Computed values

Sc6Bi2SbTe3 (C2/m)
functional: PET-OMat-S (machine-learned potential)
G_Hill: 28.08 GPa
VRH Young's modulus: 72.49 GPa
Poisson's ratio from the Hill-averaged bulk and shear moduli: 0.291
longitudinal acoustic velocity (polycrystalline average): 3.893 km s⁻¹
polycrystalline shear wave velocity: 2.115 km s⁻¹
θD from the mean sound velocity: 236.3 K

SrAl2S4 (I422)
functional: PET-MAD-S 1.6 (machine-learned potential)
G_Hill: 25.78 GPa
VRH Young's modulus: 63.81 GPa
single-crystal elastic constant C11: 62.05 GPa
single-crystal elastic constant C12: 24.76 GPa
single-crystal elastic constant C13: 18.88 GPa
single-crystal elastic constant C33: 129.6 GPa

TiCo7 (P-6m2)
functional: MACE-MPA-0 (machine-learned potential)
G_Hill: 67.12 GPa
VRH Young's modulus: 179.0 GPa
single-crystal elastic constant C11: 277.9 GPa
single-crystal elastic constant C12: 150.8 GPa
single-crystal elastic constant C13: 104.0 GPa
single-crystal elastic constant C33: 340.7 GPa

Ca2Hf2ZrO8 (C2/m)
functional: MACE-MPA-0 (machine-learned potential)
G_Hill: 47.65 GPa
VRH Young's modulus: 125.5 GPa
Poisson's ratio from the Hill-averaged bulk and shear moduli: 0.317
longitudinal acoustic velocity (polycrystalline average): 5.555 km s⁻¹
polycrystalline shear wave velocity: 2.875 km s⁻¹
θD from the mean sound velocity: 392.5 K